{"formula": "tetragonal Rb4CrSe4", "sg": "P4_2/nmc, no. 137", "xc": "r2SCAN+rVV10", "mean electron effective mass [m_e]": 3.00}
{"formula": "orthorhombic CaSn4Se5", "sg": "Immm, no. 71", "xc": "r2SCAN+rVV10", "mean electron effective mass [m_e]": 0.20}
{"formula": "cubic TiNiIrGa", "sg": "F-43m, no. 216", "xc": "r²SCAN", "mean electron effective mass [m_e]": 1.20}
{"formula": "Zn4Mn5Te3O18", "sg": "C2/c", "xc": "r2SCAN+U", "mean electron effective mass [m_e]": 0.33}